## intermetallic Ti6ZnGa (P-6m2)
DFT (r2SCAN) results
enthalpy of formation: -0.22 eV/atom